Q: What does r²SCAN + spin-orbit coupling give for Rb2CuVS4 (Fddd) (remark: The undoped crystal's own electrons and holes change the coefficient by 10 μV/K or more up to 10¹⁸ per cm³ at 900 K, and the second set's often at heavier doping and lower temperature too. Those values hang on the gap, and on giving electrons and holes the same relaxation time. r2SCAN usually makes a gap too narrow. HSE06 gives these bands a gap of 2.32 eV)?
A: The undoped conductivity over relaxation time (900 K) is 0.0019 ×10¹⁸ per Ω m s.

Q: What does r²SCAN+rVV10 give for Hg4Te2SeS (I-42m) (remark: has imaginary modes; may be too low, without LO-TO splitting)?
A: The highest phonon frequency is 244 cm-1.

Q: What does r²SCAN and r²SCAN+rVV10 give for Al(OH)2Cl·2H2O (C2/c)?
A: The highest polar longitudinal frequency is 3758 cm-1.

Task: estimate the r2SCAN meta-GGA result for indium gallium nitride (InGa2N3) (Cc) (at 600 K).
Answer: lattice thermal conductivity 27 W/(m K), isotopically pure lattice thermal conductivity 28 W/(m K), lattice thermal conductivity in 100 nm grains 14 W/(m K), lattice thermal diffusivity 9.2 mm²/s, isochoric heat capacity 3.00 MJ/(m³ K) and heat capacity weighted anharmonic linewidth percent of frequency 0.63

Task: estimate the r2SCAN meta-GGA result for MoO3 (Pna21) (at 600 K).
Answer: median free path (heat carriers) 2.0 nm, median speed (heat carriers) 2.9 km/s and median lifetime (heat carriers) 0.69 ps

Task: estimate the r2SCAN meta-GGA result for barium strontium magnesium antimonide (BaSrMgSb2) (Cmc2_1).
Answer: refractive indices for light polarised (along a) 2.984, refractive indices for light polarised (along b) 2.937 and refractive indices for light polarised (along c) 2.915

Task: estimate the r2SCAN meta-GGA result for SrIn3 intermetallic (P6_3/mmc).
Answer: rms displacement along one axis at 0 K (Sr) 0.048 Å and rms displacement along one axis at 0 K (In) 0.048 Å

Task: estimate the r²SCAN+rVV10 result for barium aluminum sulfide (BaAl2S4) (I422).
Answer: rms displacement along one axis at 0 K (Ba) 0.042 Å, rms displacement along one axis at 0 K (Al) 0.053 Å and rms displacement along one axis at 0 K (S) 0.055 Å

Q: What does r2SCAN meta-GGA give for CuZnP4O12 (C2/c) (remark: without LO-TO splitting)?
A: The highest zone-center phonon is 1333 cm-1.

Task: estimate the r²SCAN + spin-orbit coupling result for Sr3Sc2Bi4 (C2/m) (remark: The undoped crystal's own electrons and holes change the coefficient by 10 μV/K or more up to 10¹⁸ per cm³ at 300 K, up to 10²⁰ at 600 K and up to 10²⁰ at 900 K, and the second set's often at heavier doping and lower temperature too. Those values hang on the gap, and on giving electrons and holes the same relaxation time. r2SCAN usually makes a gap too narrow. HSE06 gives these bands a gap of 0.49 eV).
Answer: undoped Seebeck coefficient (best conducting, 300 K) 222 μV/K, undoped Seebeck coefficient (best conducting, 600 K) 144 μV/K, undoped Seebeck coefficient (best conducting, 900 K) 95 μV/K, undoped Seebeck coefficient (second, 300 K) 213 μV/K, undoped Seebeck coefficient (second, 600 K) 239 μV/K and undoped Seebeck coefficient (second, 900 K) 198 μV/K

Task: estimate the r2SCAN meta-GGA result for BaMn2AsP (I4mm) (at 600 K).
Answer: lattice thermal conductivity (a) 2.4 W/(m K), lattice thermal conductivity (b) 2.4 W/(m K) and lattice thermal conductivity (c) 1.3 W/(m K)

Task: estimate the r2SCAN meta-GGA result for barium scandium rhodium oxide (Ba3ScRhO6) (R-3c) (at 300 K).
Answer: median free path (heat carriers) 30 nm, median speed (heat carriers) 2.7 km/s and median lifetime (heat carriers) 11 ps

Task: estimate the HSE06 + spin-orbit coupling result for electrons in CaSn2S3 (I4/mmm).
Answer: highest power factor over relaxation time (with a coefficient of at least 100 microvolt per K, 900 K) 37 ×10¹⁰ W/(m K² s)

Task: estimate the r²SCAN+rVV10 result for ZnIn2Se4 (I-4).
Answer: percent change of axes for 1 percent of volume (a) 0.33 and percent change of axes for 1 percent of volume (c) 0.35

Task: estimate the r²SCAN and r²SCAN+rVV10 result for Se2S (C2).
Answer: static dielectric constant 9

Q: What does r²SCAN + spin-orbit coupling give for holes in the valence band of LuWO4Cl (P-1)?
A: The Seebeck coefficient at 600 K (doping 1e+18 per cm³) is 749 μV/K, the Seebeck coefficient at 600 K (doping 1e+19 per cm³) is 550 μV/K, the Seebeck coefficient at 600 K (doping 1e+20 per cm³) is 352 μV/K and the Seebeck coefficient at 600 K (doping 1e+21 per cm³) is 147 μV/K.